DFT-LDA gives AsB3O6 in C2 a conduction-band effective mass of 1.22 mₑ.

DFT (PBEsol) gives monoclinic GeSi$_{2}$O$_{6}$ in No. 5 (-0.8% biaxial strain parallel to (100)) a conduction-band effective mass of 0.52 mₑ.

DFT (PBE) gives tetragonal SnTiSr$_{2}$O$_{6}$ in No. 87 (+2.4% biaxial strain parallel to (001), zero out-of-plane strain) a conduction-band effective mass of 0.56 mₑ.

PBE+D3 predicts that α-AlNaO$_{2}$ in No. 166 has a conduction-band effective mass of 0.40 mₑ.

DFT (PBE) gives trigonal Al$_{2}$Ga$_{3}$InN$_{6}$ in No. 156 (+0.75% biaxial strain parallel to (0001)) a conduction-band effective mass of 0.18 mₑ.

PW91 predicts that SnGeN2 in Ima2 (+1.5% biaxial strain in the (001) plane) has a conduction-band effective mass of 0.29 mₑ.

DFT (PBE) gives orthorhombic GaInCu$_{2}$O$_{4}$ in No. 51 (+1.5% [001] uniaxial strain) a conduction-band effective mass of 0.45 mₑ.

mBJ gives orthorhombic InB$_{2}$N$_{2}$P in No. 38 a conduction-band effective mass of 0.54 mₑ.